Simulation summary

We ran r²SCAN with HSE06 band edges on a substitutional C impurity at the N site in Ba3ZnON2 (space group P4/mmm, tetragonal) and found that its donor level (0/+) above Ev is 0.57 eV, its donor level (0/+) below Ec is 0.73 eV, its acceptor level (-/0) above Ev is 0.82 eV and its acceptor level (-/0) below Ec is 0.47 eV. When a (-111) slab of FeNbF6 (space group P-1, triclinic) (F-terminated, with 2 F beneath) is calculated with r²SCAN+U, the atom-projected moment m of the Nb atoms closest to the surface is 0.42 μB and the atom-projected moment m of the Fe atoms closest to the surface is 3.39 μB. When Sc migration by the vacancy mechanism in La2O3 (hexagonal, on La's site, paired with a vacancy of La, charge -3) is calculated with r²SCAN (remark: this method missed its lab check), the (0 0 1) in-plane migration barrier is 1.73 eV. When a (110) slab of antiperovskite Fe3SnC (terminated by 2 Fe, with FeSnC beneath) is calculated with r²SCAN, the work function is 4.01 eV.